When the reaction CH₃OH* → CH₃O* + H* on Ru(0001) precovered with 1.3 DMPD per nm² (1.59 nm² cell, dmpd: 2,4-dimethylpentadienyl) is calculated with rev-vdW-DF2 (remark: this method missed its lab check on clean surfaces' barriers; the clean surface's cell may differ in width), the energy of the transition state less that on the clean surface, both relative to the gas is -0.08 eV. We ran r2SCAN+rVV10//rev-vdW-DF2 on the reaction N2H4* → NH2NH* + H* on Rh(211) precovered with 1.7 (EtCp) per nm² (1.78 nm² cell) (remark: the same calculation in rev-vdW-DF2 missed its lab check on clean surfaces' barriers; the slab's lower magnetic state isn't used; the clean surface's cell may differ in width) and found that its energy of the transition state less that on the clean surface, both relative to the gas is 0.26 eV. When the reaction Ir(CO)* → Ir* + CO* on Si-terminated IrSi(011) (axes b < a < c) precovered with 15.3 Si per nm² (1.57 nm² cell) is calculated with r2SCAN+rVV10//rev-vdW-DF2 (remark: the same calculation in rev-vdW-DF2 missed its lab check on clean surfaces' barriers; the barrier may be far too high, as the path may not begin at the reactant's lowest pose; the surface itself rearranges; the layer is metastable; only an estimate, as no saddle converged), the energy of the transition state less that on the clean surface, both relative to the gas is -2.32 eV. When the reaction Ir(EtCp)(chd)* + O* → Ir(cyclo[C(CHCH3)CHCHCHCH])(chd)* + OH* on Ir(111) precovered with 7.4 O per nm² (1.61 nm² cell, chd: 1,3-cyclohexadiene) is calculated with optB88-vdW//rev-vdW-DF2 (remark: the same calculation in rev-vdW-DF2 missed its lab check on clean surfaces' barriers; it binds differently on the clean surface; the clean surface's cell may differ in width), the energy of the transition state less that on the clean surface, both relative to the gas is 0.36 eV. When the reaction N2O* → NO* + N* on Mo(110) precovered with 2.3 (EtCp) per nm² (1.75 nm² cell) is calculated with rev-vdW-DF2 (remark: this method missed its lab check on clean surfaces' barriers; the clean surface's cell may differ in width; the clean surface's value is doubtful), the energy of the transition state less that on the clean surface, both relative to the gas is -0.21 eV. We ran r2SCAN+rVV10//rev-vdW-DF2 on the elementary step RuCl₂* → RuCl* + Cl* on RuSi(110) (CsCl structure, Ru/Si termination) precovered with 14.4 Si nm⁻² (cell cross-section 0.97 nm^2) (remark: the same calculation in rev-vdW-DF2 missed its lab check on clean surfaces' barriers; the saddle has no imaginary mode on a rigid slab; a lower path, on which other bonds change too, may exist) and found that its energy of the transition state less that on the clean surface, both relative to the gas is -1.06 eV. We ran rev-vdW-DF2 on Si₂H₆_ads + Cl_ads → SiH₃SiH₂_ads + HCl_ads on the Si-terminated tetragonal MoSi₂(112) surface pre-covered by 8.1 chlorine atoms per square nanometre (cell cross-section 1.24 nm^2) (remark: this method missed its lab check on clean surfaces' barriers; the layer has a lower arrangement that the search missed; the barrier may be too high, as the path starts above the reactants' lowest state; the surface itself rearranges; the layer rearranges into a higher form than its reference, and a lower one may exist; may include a further rebuilding of the surface) and found that its energy of the transition state less that on the clean surface, both relative to the gas is 1.73 eV. We ran optB88-vdW//rev-vdW-DF2 on the reaction Ni(iPr-amd)2* → Ni(CH3CH(CH3)NC(CH2)NCH(CH3)CH3)(iPr-amd)* + H* on Ni/Si-terminated NiSi(111) precovered with 3.9 CH3 per nm² (1.54 nm² cell, iPr-amd: N,N'-diisopropylacetamidinate) (remark: the same calculation in rev-vdW-DF2 missed its lab check on clean surfaces' barriers; the surface itself rearranges; the layer rearranges into a higher form than its reference, and a lower one may exist; the clean surface was searched harder than the layer; it binds differently on the clean surface) and found that its energy of the transition state less that on the clean surface, both relative to the gas is 2.70 eV.